Simulation summary

We ran r²SCAN+rVV10 on ordered CdS0.5Te0.5 in R3m, rhombohedral and found that its calculated band gap is 0.44 eV.
When LiF in Fm-3m is calculated with rSCAN, the calculated band gap is 10.21 eV. In experiments on it, the band gap is 13.7 eV (rock salt, mostly low-temperature values).
We ran r²SCAN+D3(BJ) on LaPb3 in Pm-3m, cubic (at 4 GPa) and found that its calculated band gap is 0.00 eV. When LaPb3 (Cu3Au type, Pm-3m) at ambient pressure is measured, the band gap is 0 eV (a metal, no gap).
We ran LDA on HfVCSi in P4/mmm, tetragonal and found that its calculated band gap is 0.00 eV.
We ran GW (G0W0@PBE) on galena (PbS) (+3.6% (001) biaxial strain, out-of-plane dimension fixed) and found that its calculated band gap is 0.95 eV. In experiments on unstrained PbS (cubic, Fm-3m), the band gap is 0.41 eV (298 K).
When KTaO3 in Pm-3m, cubic (+2% (001) biaxial strain, out-of-plane dimension fixed) is calculated with HSE06@PBE, the calculated band gap is 3.80 eV. When KTaO3 (Pm-3m) is measured, the band gap is 3.5 eV (n-type).
We ran LDA on half-Heusler VFeSb and found that its calculated band gap is 0.30 eV.
When AuIn2 in Fm-3m (+1% biaxial strain in the (111) plane) is calculated with WC+SOC, the calculated band gap is 0.00 eV. Measurements on unstrained AuIn2 (Fm-3m) find a band gap of 0 eV (a metal, no gap).
We ran GW (G0W0@PBE) on ordered AlSb0.5P0.5 in P-4m2, tetragonal and found that its calculated band gap is 1.16 eV.
We ran rev-vdW-DF2 on rocksalt TiC in Fm-3m, cubic (+2.4% equibiaxial strain in (001)) and found that its calculated band gap is 0.00 eV.
When Cu3VSe4 in P-43m is calculated with HSE, the calculated band gap is 1.79 eV.
When TlBiS2 in R-3m, rhombohedral is calculated with GW (G0W0@PBEsol), the calculated band gap is 0.53 eV. As measured, TlBiS2 (R-3m) has a band gap of 0.4 eV.